formula & symmetry & method & result \\
\hline
Mn5Ru6Ge & Cmmm & DFT-r2SCAN & EFG tensor eigenvalue V$_{zz}$ for Ge -0.65 ×10²¹ V/m²; electric field gradient asymmetry η at the germanium nucleus 0.14; absolute value of eQV_zz/h at the germanium nucleus 3.06 MHz; highest pure quadrupole resonance frequency of germanium 0.510 MHz \\
Zn$_{4}$Ba$_{3}$Si$_{4}$ & Immm & DFT-r2SCAN & ε″ (interband, 0.5 eV) 19; ε″ (interband, 0.75 eV) 16; ε″ (interband, 1 eV) 16; ε″ (interband, 1.25 eV) 11; ε″ (interband, 1.5 eV) 15; ε″ (interband, 2 eV) 18 \\
Ba2TiAs3 & Cmcm & r2SCAN+rVV10 & absolute value of eQV_zz/h at the titanium nucleus 15.7 MHz; highest pure quadrupole resonance frequency of titanium 3.36 MHz \\
SnEuCs$_{2}$Cl$_{6}$ & Fm$\bar{3}$m & r2SCAN+rVV10 & μ_Eu 6.82 μB \\